DFT (LDA) predicts that FeNi4Cu2 in C2/m has a magnetic moment of 0.63 μB per atom.

DFT (r2SCAN) predicts that Mg2AgH5 in Cmcm has a ΔH_f of -0.02 eV atom⁻¹.

r2SCAN-L gives C16H11ISe in P1 (remark: doubtful: it includes the strain energy of another functional's geometry) a ΔH_f of -0.03 eV atom⁻¹.

DFT (PBEsol) predicts that Ta6NbMo5 in Immm has a ΔH_f of -0.15 eV atom⁻¹.

DFT (LDA) gives NpAsS in P4/nmm (+1.5% biaxial strain in the (001) plane) a mean density of states in a window of roughly ±0.2 eV centred on E_F of 1.984 states/eV per atom, a spin polarization near the Fermi level of 86.70 % and a highest spin magnetic moment among all atomic sites of 3.236 Bohr magnetons.

DFT (PBEsol) gives Mg2NiGaO6 in R3 (-0.5% (0001) biaxial strain) a mean density of states in a window of roughly ±0.2 eV centred on E_F of 0.594 states/eV per atom, a spin polarization near the Fermi level of -68.10 %, a highest spin magnetic moment among all atomic sites of 0.235 Bohr magnetons, a strain energy of 0.589 meV/atom and a mean in-plane stress (negative in compression) of -1.570 GPa.

DFT (r2SCAN) gives InAl2BN4 in P2/m a calculated E_g^dir of 2.006 eV.

DFT (r2SCAN) predicts that Ca2PdAu3Cd2 in P3m1 has a C33 of 103.4 GPa, a C44 of 24.89 GPa, a Poisson's ratio (Voigt–Reuss–Hill average) of 0.362, a polycrystalline longitudinal sound velocity of 3.337 km/s, a transverse sound velocity v_t of the polycrystalline aggregate of 1.554 km/s and a Debye characteristic temperature from elastic data of 187.0 K.

rMS-RPBEl predicts that YSc4AlN6 in P3m1 has a calculated band gap of 0.33 eV.

DFT (LDA) predicts that cubic perovskite SrSiO3 (-1% (001) biaxial strain) has a strain energy of 2.483 meV/atom and a mean in-plane stress (negative in compression) of -4.187 GPa.

vdW-DF3-opt1 predicts that Sr3TiAl2O9 in P-3m1 has a mean density of states in a window of roughly ±0.4 eV centred on E_F of 0.564 states/eV per atom.

MACE-MPA-0 (machine-learned potential) predicts that LuBiH2O2S2 in Pm has a ΔH_f of -1.53 eV atom⁻¹.

DFT (r2SCAN) gives Ba3SrSi2O8 in Amm2 a mean atomic volume of 13.6 A^3/atom.

r2SCAN+D3(BJ) predicts that Hf3S3Se2Te in P3m1 has a ΔH_f of -1.62 eV atom⁻¹.

DFT (PBEsol) gives LiHg2InS4 in Pmn21 a mean atomic volume of 23.8 A^3/atom.

Stillinger-Weber (force field) gives ordered Hg0.25Cd0.75S in R3m a Voigt–Reuss–Hill shear modulus of 36.66 GPa, an E_VRH of 92.07 GPa, a C11 of 115.0 GPa, a C12 of 38.08 GPa, a C13 of 35.14 GPa and a C33 of 119.2 GPa.

DFT (r2SCAN) predicts that Cu2Ni3Sn2 in C2/m (-0.75% (001) biaxial strain) has a mean density of states in a window of roughly ±0.2 eV centred on E_F of 0.534 states/eV per atom, a strain energy of 0.843 meV/atom and a mean in-plane stress (negative in compression) of -1.204 GPa.

SOGGA11-X predicts that CdInGaGeN4 in I-4 (-3% uniaxial strain along [100], other dimensions held) has a calculated band gap of 3.77 eV.

DD-RSH-CAM gives Ca2Ta2O7 in Fd-3m (+1% uniaxial strain along [110]) a calculated band gap of 4.54 eV.

DD-r2SCANH predicts that C2H7N3S2 in P-1 (at 3 GPa) (remark: doubtful: the cell may not be fully relaxed) has a calculated E_g^dir of 3.053 eV.

DFT (PBEsol) gives KGaBiH in P3m1 (remark: without LO-TO splitting) a highest-frequency Γ mode without LO–TO splitting of 1518 cm^-1.

PET-OMat-S+D3(BJ) (machine-learned potential) gives Tl2TeS4 in C2/m a Voigt–Reuss–Hill shear modulus of 10.00 GPa, an E_VRH of 25.55 GPa and a Poisson's ratio (Voigt–Reuss–Hill average) of 0.278.

rev-vdW-DF2 predicts that Hf4ZrS6Se4 in P3m1 (at 0.5 GPa) has a mean atomic volume of 22.8 A^3/atom.

PBEsol+SOC predicts that TiAu2Ga in P4/mmm has a magnetic moment of 0.21 μB per atom.

hybrid DFT (HSE06) gives CaY2ZrO6 in R3 (under +4.5% shear between [0001] and [11-20]) (remark: doubtful) a harmonic average of the effective mass of holes over crystal directions of 2.688 m_0.

MACE-MPA-0 (machine-learned potential) predicts that TiPtAl2 in P4/mmm has a bulk modulus B of 154 GPa.

DFT (r2SCAN) gives Ti6NiAs2 in P-62m a mean density of states in a window of roughly ±0.2 eV centred on E_F of 0.718 states/eV per atom.

SevenNet-l3i5 (machine-learned potential) predicts that LaCoRhPt3 in Imma (remark: not the ground state) has a Voigt–Reuss–Hill shear modulus of 56.76 GPa, an E_VRH of 153.2 GPa, a Poisson's ratio (Voigt–Reuss–Hill average) of 0.350, a polycrystalline longitudinal sound velocity of 4.265 km/s, a transverse sound velocity v_t of the polycrystalline aggregate of 2.049 km/s and a Debye characteristic temperature from elastic data of 261.0 K.

DFT (LDA) predicts that TiNb2Si2C5 in P3m1 has a calculated band gap of 0.00 eV.

DFT (r2SCAN) gives Co4CuIn3 in P4/mmm a mass density of 9.327 g/cm3, an average distance from each atom to its closest neighbor of 2.592 Å, a lattice parameter a of 3.109 Å, a unit-cell parameter c of 11.86 Å and a ⟨d⟩ from the Cu site to its 8 NNs of 2.502 Å.

DFT (r2SCAN) gives CrCoFe6 in I4/mmm (remark: doubtful) a mean atomic volume of 11.8 A^3/atom.

DFT (LDA) gives Mn2Ga3 in P-3m1 ((0001) in-plane biaxial strain of -3.6%, no out-of-plane cell relaxation) a magnetic moment of 0.51 μB per atom.